DFT results

clean Si(111)-2×2 with adatoms, band of the rock of BH3 bonded to Si (2 modes per cell) at the reacting site after the step B2H6(g) → BH3* + BH3(g) (at an adatom and the nearest rest atom (bare Si and bare Si)), 1.5 nm² cell / r²SCAN+rVV10 (remark: the product may have lower forms) / harmonic wavenumber (intensity-weighted mean): 589 cm-1 / harmonic wavenumber with D in place of H: 466 cm-1